Simulation summary

## α-cristobalite SiO2(101) terminated by 4.9 non-geminal single silanol groups per nm², reaction O-SiCl3* + H2O → O-SiCl2(OH)* + HCl (co-reactant's ligand exchange; following O-H* + SiCl4 → O-SiCl3* + HCl; the grafted Si is bonded to one O of the surface), 1.63 nm² cell
rev-vdW-DF2//r2SCAN+rVV10 results
remark: r2SCAN+rVV10 missed its lab check on barriers; a higher saddle may lie on the way
activation barrier relative to the adsorbed state: 0.75 eV
energy of the transition state above the separated reactants: 0.06 eV
reverse barrier from the adsorbed products: 0.82 eV

## clean Si(001)-2×1, reaction SiH3CH3(g) → SiH2CH3* + H* (dissociative adsorption) at neighbouring atoms of two dimers in one row (bare Si and bare Si), 2.36 nm² cell
RPBE//r2SCAN+rVV10 results
remark: r2SCAN+rVV10 missed its lab check on barriers; a state with two lone dangling bonds may have a lower, spin-polarized form
activation barrier relative to the adsorbed state: 0.34 eV
energy of the transition state above the separated reactants: 0.41 eV
barrier for the reverse reaction: 1.78 eV
overall reaction barrier, maximum energy rise from any state to a subsequent state: 0.41 eV